Within G0W0@ωB97X-D3(BJ)//ωB97X-D3(BJ), gaseous AlMe2Ph (name: dimethyl(phenyl)aluminium) (remark: not checked against measurements) is found to have a binding energy of occupied level 8 (counted from the highest, with levels of like energy grouped) of 14.0 eV, a binding energy of occupied level 9 (counted from the highest, with levels of like energy grouped) of 14.3 eV, a binding energy of occupied level 10 (counted from the highest, with levels of like energy grouped) of 14.8 eV, a binding energy of occupied level 11 (counted from the highest, with levels of like energy grouped) of 15.3 eV, a binding energy of occupied level 12 (counted from the highest, with levels of like energy grouped) of 17.0 eV and a binding energy of occupied level 13 (counted from the highest, with levels of like energy grouped) of 19.3 eV.
gaseous GaMe2(NiPr2) (name: (diisopropylamido)dimethylgallium) was studied in G0W0@ωB97X-D3(BJ)//ωB97X-D3(BJ) (remark: not checked against measurements), where its binding energy of occupied level 8 (counted from the highest, with levels of like energy grouped) equals 13.7 eV, its binding energy of occupied level 9 (counted from the highest, with levels of like energy grouped) equals 14.0 eV, its binding energy of occupied level 10 (counted from the highest, with levels of like energy grouped) equals 14.6 eV, its binding energy of occupied level 11 (counted from the highest, with levels of like energy grouped) equals 15.4 eV, its binding energy of occupied level 12 (counted from the highest, with levels of like energy grouped) equals 16.3 eV and its binding energy of occupied level 13 (counted from the highest, with levels of like energy grouped) equals 18.0 eV.
Within G0W0@ωB97X-D3(BJ)//ωB97X-D3(BJ), gaseous SbCl2(NCO) (name: dichloro(isocyanato)antimony) (remark: not checked against measurements) is found to have a binding energy of occupied level 8 (counted from the highest, with levels of like energy grouped) of 14.1 eV, a binding energy of occupied level 9 (counted from the highest, with levels of like energy grouped) of 15.9 eV, a binding energy of occupied level 10 (counted from the highest, with levels of like energy grouped) of 16.3 eV, a binding energy of occupied level 11 (counted from the highest, with levels of like energy grouped) of 17.8 eV, a binding energy of occupied level 12 (counted from the highest, with levels of like energy grouped) of 19.9 eV and a binding energy of occupied level 13 (counted from the highest, with levels of like energy grouped) of 25.1 eV.
gaseous Mg(allyl)2 (name: bis(allyl)magnesium) was studied in G0W0@ωB97X-D3(BJ)//ωB97X-D3(BJ) (remark: not checked against measurements), where its binding energy of occupied level 8 (counted from the highest, with levels of like energy grouped) equals 18.5 eV, its binding energy of occupied level 9 (counted from the highest, with levels of like energy grouped) equals 21.4 eV and its binding energy of occupied level 10 (counted from the highest, with levels of like energy grouped) equals 25.1 eV.
gaseous SbCl3(NH3) (name: amminetrichloroantimony) was studied in G0W0@ωB97X-D3(BJ)//ωB97X-D3(BJ) (remark: not checked against measurements), where its binding energy of occupied level 8 (counted from the highest, with levels of like energy grouped) equals 13.8 eV, its binding energy of occupied level 9 (counted from the highest, with levels of like energy grouped) equals 17.8 eV, its binding energy of occupied level 10 (counted from the highest, with levels of like energy grouped) equals 17.9 eV, its binding energy of occupied level 11 (counted from the highest, with levels of like energy grouped) equals 24.0 eV, its binding energy of occupied level 12 (counted from the highest, with levels of like energy grouped) equals 24.6 eV and its binding energy of occupied level 13 (counted from the highest, with levels of like energy grouped) equals 25.4 eV.